Calculated properties

Formula & Space group & Case & Method & Remark & Result & experiment \\
\hline
monoclinic In₂SeS & Pm & nanosheet, 1 ML & HSE06@PBE & - & electron affinity 4.13 eV & - \\
rock-salt GaN & Fm3̄m & neutral N interstitial (Nᵢ), cell size N_atoms = 32 & HSE06 & - & computed widest gap near the Fermi level 0.764 eV; computed gap between filled and empty levels 0.000 eV; net spin moment of the cell 1 μB; largest spin moment on one atom 0.216 μB & undoped GaN (P63mc): band gap = 3.5 eV (bulk) \\
SiGeS₂Se₂ & - & Sb at the Ge position (Sb_Ge) in a sheet, doped with 25% antimony & PBE+D3 & doubtful: the k-mesh, or the interpolation on it, may be too coarse & work function 5.24 eV & - \\
Ge₄Se₃S & - & Sb at the S position (Sb_S) in a sheet, substitution level 1/4 & revPBE & doubtful & net spin moment of the cell 0.313 μB; largest spin moment on one atom 0.034 μB & - \\
rhombohedral Pb₄S₂SeTe (112̄0) & R3m & slab thickness = 8.8 Å & r2SCAN0 & - & ionization energy 5.58 eV & - \\
hexagonal BN & P6̄m2 & nanosheet, layer count 4 & vdW-DF-cx & doubtful & ionization energy 5.98 eV & - \\
hexagonal MoSeTe & P6̄m2 & Cr at the Mo position (Cr_Mo) (next to 6 Se), substitution level 1/8 & PBE & doubtful: it includes the strain energy of another functional's geometry & substitution energy 0.95 eV & - \\
MgZnI4 & P2/m & sheet, 2 layers & r2SCAN+D3(BJ) & - & hole mass (harmonic mean over directions) 0.525 m_e & - \\